First-principles data

Calculations on the H–Ir pair (neutral atoms, isolated) (lowest electronic state found, relative to the separate atoms) with scalar-relativistic CCSD(T) (remark: not checked against measurements) yield an interaction energy (0.07 Å apart) of 8346.0 eV, an interaction energy (0.1 Å apart) of 4749.6 eV, an interaction energy (0.125 Å apart) of 3247.4 eV, an interaction energy (0.15 Å apart) of 2320.3 eV, an interaction energy (0.2 Å apart) of 1286.6 eV and an interaction energy (0.25 Å apart) of 782.3 eV.

With scalar-relativistic LDA, we obtain for the Ni–Os pair (neutral atoms, isolated) (lowest electronic state found, relative to the separate atoms) (remark: not checked against measurements; lacks spin-orbit coupling, which matters here) an interaction energy (1 Å apart) of 137.5 eV, an interaction energy (1.1 Å apart) of 80.55 eV, an interaction energy (1.2 Å apart) of 46.57 eV, an interaction energy (1.3 Å apart) of 26.14 eV, an interaction energy (1.4 Å apart) of 13.83 eV and an interaction energy (1.5 Å apart) of 6.385 eV.

Calculations on the Ne–La pair (neutral atoms, isolated) (lowest electronic state found, relative to the separate atoms) with scalar-relativistic Hartree-Fock (remark: not checked against measurements) yield an interaction energy (1.1 Å apart) of 60.43 eV, an interaction energy (1.2 Å apart) of 41.46 eV, an interaction energy (1.3 Å apart) of 29.19 eV, an interaction energy (1.4 Å apart) of 20.78 eV, an interaction energy (1.5 Å apart) of 14.79 eV and an interaction energy (1.6 Å apart) of 10.47 eV.

Calculations on the Mg–Si pair (neutral atoms, isolated) (lowest electronic state found, relative to the separate atoms) with scalar-relativistic LDA (remark: not checked against measurements) yield an interaction energy (0.1 Å apart) of 12401.2 eV, an interaction energy (0.125 Å apart) of 8704.0 eV, an interaction energy (0.15 Å apart) of 6422.0 eV, an interaction energy (0.2 Å apart) of 3796.1 eV, an interaction energy (0.25 Å apart) of 2391.0 eV and an interaction energy (0.3 Å apart) of 1585.8 eV.

Calculations on the Mn–Hg pair (neutral atoms, isolated) (lowest electronic state found, relative to the separate atoms) with scalar-relativistic Hartree-Fock (remark: not checked against measurements) yield an interaction energy (2.2 Å apart) of 2.638 eV, an interaction energy (2.4 Å apart) of 1.526 eV, an interaction energy (2.6 Å apart) of 0.895 eV and an interaction energy (2.8 Å apart) of 0.558 eV.

With scalar-relativistic MP2, we obtain for the B–Zr pair (neutral atoms, isolated) (lowest electronic state found, relative to the separate atoms) (remark: not checked against measurements) an interaction energy (1.5 Å apart) of 0.178 eV, an interaction energy (1.6 Å apart) of -1.321 eV and an interaction energy (1.8 Å apart) of -2.240 eV.

With scalar-relativistic r²SCAN, we obtain for the As–Bi pair (neutral atoms, isolated) (lowest electronic state found, relative to the separate atoms) (remark: not checked against measurements) an interaction energy (0.8 Å apart) of 620.2 eV, an interaction energy (0.9 Å apart) of 381.2 eV and an interaction energy (1 Å apart) of 237.3 eV.

With scalar-relativistic MP2, we obtain for the Cs–Pt pair (neutral atoms, isolated) (lowest electronic state found, relative to the separate atoms) (remark: not checked against measurements) an interaction energy (0.45 Å apart) of 6290.2 eV, an interaction energy (0.5 Å apart) of 4552.7 eV, an interaction energy (0.6 Å apart) of 2545.5 eV, an interaction energy (0.7 Å apart) of 1471.6 eV, an interaction energy (1 Å apart) of 347.7 eV and an interaction energy (1.1 Å apart) of 219.0 eV.

Calculations on the He–S pair (neutral atoms, isolated) (lowest electronic state found, relative to the separate atoms) with scalar-relativistic r²SCAN (remark: not checked against measurements) yield an interaction energy (2 Å apart) of 0.561 eV, an interaction energy (2.2 Å apart) of 0.284 eV, an interaction energy (2.4 Å apart) of 0.140 eV, an interaction energy (2.6 Å apart) of 0.068 eV and an interaction energy (2.8 Å apart) of 0.033 eV.

Calculations on the Be–Ir pair (neutral atoms, isolated) (lowest electronic state found, relative to the separate atoms) with scalar-relativistic r²SCAN (remark: not checked against measurements) yield an interaction energy (0.15 Å apart) of 8967.0 eV, an interaction energy (0.2 Å apart) of 4942.1 eV, an interaction energy (0.25 Å apart) of 3016.8 eV, an interaction energy (0.3 Å apart) of 1976.8 eV, an interaction energy (0.35 Å apart) of 1347.0 eV and an interaction energy (0.4 Å apart) of 939.9 eV.

With scalar-relativistic Hartree-Fock, we obtain for the H–Al pair (neutral atoms, isolated) (lowest electronic state found, relative to the separate atoms) (remark: not checked against measurements) an interaction energy (1.2 Å apart) of -0.204 eV and an interaction energy (1.3 Å apart) of -1.219 eV.

With scalar-relativistic MP2, we obtain for the Mn–Lu pair (neutral atoms, isolated) (lowest electronic state found, relative to the separate atoms) (remark: not checked against measurements; far from CCSD(T), as second order isn't enough) an interaction energy (1.2 Å apart) of 37.46 eV, an interaction energy (1.3 Å apart) of 20.18 eV, an interaction energy (1.4 Å apart) of 10.18 eV and an interaction energy (1.5 Å apart) of 5.317 eV.